DFT results

formula, space group, system, functional, remark, result
IrSi, Pnma, Sb on Si's site, PBEsol on r2SCAN geometries, not checked against measurements, dissolution energy of Sb with elemental bulk Sb and Si as reference states 1.53 eV
tantalum hemicarbide, #164, substitutional K impurity at the Ta site, r2SCAN, not checked against measurements, dissolution energy of K with elemental bulk K and Ta as reference states 7.76 eV
excess Li atom in non-crystalline TeO₂, -, "q = +1, EF = Eg/2 above the VBM, average of the lowest-energy sites of all cells", r2SCAN, not checked against measurements; a learned potential made the glass, solution energy relative to bulk Li -2.86 eV; incorporation energy relative to an isolated Li atom -4.43 eV
platinum dialuminide, #225, substitutional Cr impurity at the Pt site, r2SCAN, not checked against measurements, dissolution energy of Cr with elemental bulk Cr and Pt as reference states 4.16 eV
NbSi2, P6222, Mn on Si's site, optB86b-vdW on r2SCAN geometries, not checked against measurements, dissolution energy of Mn with elemental bulk Mn and Si as reference states 1.46 eV